1. methyl-terminated amorphous SiO2 with residual OH (2.8 Si-CH3 and 1.4 OH per nm²), a model of SiOCH, reaction OH* + iPrOH → OiPr* + H2O (iPrOH = isopropanol), in-plane cell area 1.45 nm², pressure of the gas 10 Pa: transition-state theory on ωB97M-V//r²SCAN+rVV10 (remark: r2SCAN+rVV10 missed its lab check on sticking probabilities; one patch of a glass that a learned potential made; the slab may have a lower form) lg(r_net / s⁻¹) per site, competing pathways excluded, T = 150 °C -7.9, lg(r_net / s⁻¹) per site, competing pathways excluded, T = 250 °C -6.6, lg(r_net / s⁻¹) per site, competing pathways excluded, T = 350 °C -5.7, lg(r_net / s⁻¹) per site, competing pathways excluded, T = 450 °C -5.1
2. clean tungsten (110) surface, reaction MoF6 → MoF5* + F* at a full inhibitor layer of acetic acid (bound by AcOH → C2H3O2* + ½ H2; 7.4 per nm²), in-plane cell area 1.48 nm², pressure of the gas 10 Pa: transition-state theory on r²SCAN+rVV10 (remark: not checked against measurements; a higher saddle may lie on the way; each molecule is taken to wait as the bound ion; the adsorbed precursor is ionized, so this holds only at about one per cell; the inhibitors move aside, over an unknown barrier; with estimated vibrations) lg(r_net / s⁻¹) per site, competing pathways excluded, T = 250 °C -23.0, lg(r_net / s⁻¹) per site, competing pathways excluded, T = 400 °C -15.3, lg(r_net / s⁻¹) per site, competing pathways excluded, T = 550 °C -11.8
3. clean ruthenium (0001) surface, reaction Hf(NMe2)4 → C8H23HfN4* + H* (by C-H scission; Hf(NMe2)4 = tetrakis(dimethylamido)hafnium) at a full inhibitor layer of benzaldehyde (bound by benzaldehyde → C7H5O* + ½ H2; 2.5 per nm²), less one molecule per cell,, in-plane cell area 1.57 nm², pressure of the gas 10 Pa: transition-state theory on optB88-vdW//r²SCAN+rVV10 (remark: not checked against measurements; assumes that the H is carried off; with estimated vibrations) lg(r_net / s⁻¹) per site, competing pathways excluded, T = 150 °C -3.5, lg(r_net / s⁻¹) per site, competing pathways excluded, T = 250 °C -4.1, lg(r_net / s⁻¹) per site, competing pathways excluded, T = 350 °C -4.5
4. a-Si3N4 with 4.3 NH2/nm² and 4.3 NH/nm², reaction W(CO)6 → WC6O6* (in which the surface's Si-N bond parts), in-plane cell area 1.16 nm², pressure of the gas 10 Pa: transition-state theory on rev-vdW-DF2//r²SCAN+rVV10 (remark: this method missed its lab check on sticking probabilities; its edge-sharing tetrahedra may be unusually reactive; one patch of a glass that a learned potential made; the product can fall back, so it assumes a further step that takes 1 s; the slab has a lower form) lg(r_net / s⁻¹) per site, competing pathways excluded, T = 150 °C -10.1, lg(r_net / s⁻¹) per site, competing pathways excluded, T = 250 °C -8.5, lg(r_net / s⁻¹) per site, competing pathways excluded, T = 350 °C -7.9, lg(r_net / s⁻¹) per site, competing pathways excluded, T = 450 °C -8.6
5. a-Al2O3 slab with 7.2 surface OH per nm², reaction O-H* + MoCl5 → O-MoCl4* + HCl at a full inhibitor layer of methanethiol (bound by MeSH + OH* → CH3S* + H2O; 4.5 per nm²), less one molecule per cell,, in-plane cell area 1.11 nm², pressure of the gas 10 Pa: transition-state theory on optB88-vdW//r²SCAN+rVV10 (remark: not checked against measurements; an unconfirmed saddle; one patch of a glass that a learned potential made; the slab has a lower form; with estimated vibrations) lg(r_net / s⁻¹) per site, competing pathways excluded, T = 250 °C -7.0, lg(r_net / s⁻¹) per site, competing pathways excluded, T = 400 °C -5.4, lg(r_net / s⁻¹) per site, competing pathways excluded, T = 550 °C -4.8
6. a-HfO2 slab with 6.7 surface OH per nm², reaction MoO2Cl2 → MoO2Cl* + Cl* at a full inhibitor layer of butylphosphonic acid (bound by BuPO3H2 + OH* → PC4H10O3* + H2O; 3.3 per nm²), less one molecule per cell,, in-plane cell area 1.19 nm², pressure of the gas 10 Pa: transition-state theory on r²SCAN+rVV10 (remark: not checked against measurements; one patch of a glass that a learned potential made; the product can fall back, so it assumes a further step that takes 1 s; with estimated vibrations) lg(r_net / s⁻¹) per site, competing pathways excluded, T = 250 °C -3.4, lg(r_net / s⁻¹) per site, competing pathways excluded, T = 400 °C -5.7, lg(r_net / s⁻¹) per site, competing pathways excluded, T = 550 °C -7.2
7. clean molybdenum (110) surface, reaction [C4H7O]* + Mo(PhEt)2 → [C4H7O]Mo(PhEt)* + PhEt (Mo(PhEt)2 = bis(ethylbenzene)molybdenum) at a full inhibitor layer of butanal (bound by butanal → C4H7O* + ½ H2; 5.9 per nm²), in-plane cell area 1.54 nm², pressure of the gas 10 Pa: transition-state theory on rev-vdW-DF2//r²SCAN+rVV10 (remark: not checked against measurements; a higher saddle may lie on the way; a product has no bond to the surface, and might desorb; from a constrained structure, not a true saddle; the separated products may be too high; the true top may be higher; with estimated vibrations) lg(r_net / s⁻¹) per site, competing pathways excluded, T = 150 °C -34.8, lg(r_net / s⁻¹) per site, competing pathways excluded, T = 250 °C -28.6, lg(r_net / s⁻¹) per site, competing pathways excluded, T = 350 °C -24.3
8. a-TiO2 (4.1 OH/nm²) bearing O-MoO2Cl* from O-H* + MoO2Cl2 → O-MoO2Cl* + HCl, reaction MoO2Cl* + H2 → MoHO2* + HCl, in-plane cell area 1.46 nm², pressure of the gas 10 Pa: transition-state theory on HSE06-D3(BJ)//r²SCAN+rVV10 (remark: not checked against measurements; one patch of a glass that a learned potential made; the precursor's own reaction is doubtful) lg(r_net / s⁻¹) per site, competing pathways excluded, T = 150 °C -13.6, lg(r_net / s⁻¹) per site, competing pathways excluded, T = 250 °C -10.6, lg(r_net / s⁻¹) per site, competing pathways excluded, T = 350 °C -8.5, lg(r_net / s⁻¹) per site, competing pathways excluded, T = 450 °C -7.0
9. clean TiN(100) surface, reaction MoO2Br2 → MoO2Br* + Br*, in-plane cell area 1.16 nm², pressure of the gas 10 Pa: transition-state theory on rev-vdW-DF2//r²SCAN+rVV10 (remark: this method missed its lab check on sticking probabilities; the product can fall back, so it assumes a further step that takes 1 s) lg(r_net / s⁻¹) per site, competing pathways excluded, T = 150 °C -6.1, lg(r_net / s⁻¹) per site, competing pathways excluded, T = 250 °C -4.9, lg(r_net / s⁻¹) per site, competing pathways excluded, T = 350 °C -4.0, lg(r_net / s⁻¹) per site, competing pathways excluded, T = 450 °C -3.4